First-principles data

PBE predicts that ZrTiSi4 in Amm2 (+1% uniaxial strain along [010]) has a longest distance from Ti to its first shell of neighbours of 2.808 Å and a mean transverse strain of -0.281 %. PBE+D3(BJ) predicts that TiSn2Se6 in C2/m (-1% uniaxial strain along [010]) has a longest distance from Ti to its first shell of neighbours of 2.587 Å and a mean transverse strain of 0.366 %. PBEsol predicts that ordered Zr0.5Ti0.5O2 in Cm (-2.4% biaxial strain in the (010) plane) has a longest distance from Ti to its first shell of neighbours of 2.092 Å and a strain normal to the (010) plane of 1.886 %. r2SCAN predicts that TiZrHf2O8 in C222 (-0.8% uniaxial strain along [001]) has a longest distance from Ti to its first shell of neighbours of 2.043 Å and a mean transverse strain of 0.337 %. PBEsol predicts that Nb2TiRe in P2/m (-2.4% biaxial strain in the (001) plane) has a longest distance from Ti to its first shell of neighbours of 3.227 Å and a strain normal to the (001) plane of 3.019 %. PBEsol predicts that PbTiO2S in Pmm2 (at 9 GPa) has a longest distance from Ti to its first shell of neighbours of 1.924 Å and a change in volume of -10.00 %. r2SCAN predicts that ordered Zr0.25Ti0.75Si2 in Amm2 (-0.8% uniaxial strain along [010]) has a longest distance from Ti to its first shell of neighbours of 2.954 Å and a mean transverse strain of 0.219 %. PBE gives TiMoSi4 in F222 (+3% uniaxial strain along [001]) a longest distance from Ti to its first shell of neighbours of 3.226 Å and a mean transverse strain of -0.885 %. PBE predicts that Mo5Ti3CN7 in Cm (+3.6% biaxial strain in the (010) plane) has a longest distance from Ti to its first shell of neighbours of 2.251 Å and a strain normal to the (010) plane of -2.211 %. PBEsol predicts that HfTi2Si3 in Cmmm (at 12 GPa) has a longest distance from Ti to its first shell of neighbours of 2.746 Å and a change in volume of -7.431 %. PBEsol predicts that VTi3O8 in Cmmm (-2.4% biaxial strain in the (100) plane) has a longest distance from Ti to its first shell of neighbours of 1.967 Å and a strain normal to the (100) plane of 0.891 %. PBEsol gives HfTi7N8 in P2/m (-0.5% biaxial strain in the (100) plane) a longest distance from Ti to its first shell of neighbours of 2.166 Å and a strain normal to the (100) plane of 0.305 %. PBEsol gives NbTiSi4 in F222 a longest distance from Ti to its first shell of neighbours of 3.206 Å. r2SCAN predicts that Ta2TiHfSi8 in Pm (-2.4% biaxial strain in the (001) plane) has a longest distance from Ti to its first shell of neighbours of 2.857 Å and a strain normal to the (001) plane of 2.236 %. r2SCAN predicts that ordered Zr0.25Ti0.75Si in Pm (+0.5% biaxial strain in the (001) plane) has a longest distance from Ti to its first shell of neighbours of 2.846 Å and a strain normal to the (001) plane of -0.407 %. PBEsol predicts that TiW2HfSi4 in Pm (-1% biaxial strain in the (001) plane) has a longest distance from Ti to its first shell of neighbours of 2.700 Å and a strain normal to the (001) plane of 0.984 %. PBEsol predicts that VTi2C3 in Immm (-1% biaxial strain in the (100) plane) has a longest distance from Ti to its first shell of neighbours of 2.132 Å and a strain normal to the (100) plane of 0.559 %. r2SCAN gives Mo2TiHfSi8 in Pm (-1.6% biaxial strain in the (100) plane) a longest distance from Ti to its first shell of neighbours of 2.902 Å and a strain normal to the (100) plane of 1.753 %. PBE gives clinopyroxene TiNaSi2O6 (-1.5% uniaxial strain along [100]) a longest distance from Ti to its first shell of neighbours of 2.127 Å and a mean transverse strain of 0.380 %. PBE predicts that HfTiO4 in Pmn21 has a longest distance from Ti to its first shell of neighbours of 2.032 Å. PBEsol predicts that Al9Ta2Ti in Fmmm (+1% biaxial strain in the (001) plane) has a longest distance from Ti to its first shell of neighbours of 2.883 Å and a strain normal to the (001) plane of -0.249 %. rev-vdW-DF2 predicts that Mo2TiWTe8 in Pmm2 (-0.75% uniaxial strain along [100]) has a longest distance from Ti to its first shell of neighbours of 2.794 Å and a mean transverse strain of 0.225 %. r2SCAN predicts that HfTi2SiO8 in Pmmm (at 7.5 GPa) has a longest distance from Ti to its first shell of neighbours of 2.048 Å and a change in volume of -2.859 %. LDA predicts that W3Ti in P2/m (+0.75% uniaxial strain along [001]) has a longest distance from Ti to its first shell of neighbours of 2.721 Å and a mean transverse strain of -0.255 %. PBEsol predicts that TiNiSi4 in P2/c (at 10 GPa) has a longest distance from Ti to its first shell of neighbours of 2.598 Å and a change in volume of -6.947 %. r2SCAN gives Zr2TiGeO8 in Cm (+1% biaxial strain in the (100) plane) a longest distance from Ti to its first shell of neighbours of 2.400 Å and a strain normal to the (100) plane of -0.915 %. PBEsol gives ordered Zr0.75Ti0.25O2 in C222 (-2.25% biaxial strain in the (100) plane) a longest distance from Ti to its first shell of neighbours of 2.000 Å and a strain normal to the (100) plane of 2.801 %. PBEsol gives ordered Hf0.25Ti0.75O2 in C222 (-2% biaxial strain in the (001) plane) a longest distance from Ti to its first shell of neighbours of 2.026 Å and a strain normal to the (001) plane of 2.288 %. PBE predicts that TiHfGe2Si2 in F222 has a longest distance from Ti to its first shell of neighbours of 2.936 Å. PBEsol predicts that HfTiSi2 in P21/m (-1.6% biaxial strain in the (001) plane) has a longest distance from Ti to its first shell of neighbours of 2.819 Å and a strain normal to the (001) plane of 1.465 %. PBE gives TiSi in Cmmm a longest distance from Ti to its first shell of neighbours of 2.832 Å. PBE predicts that TiSnPb2O6 in Pmm2 (-0.8% biaxial strain in the (001) plane) has a longest distance from Ti to its first shell of neighbours of 1.739 Å and a strain normal to the (001) plane of 1.494 %.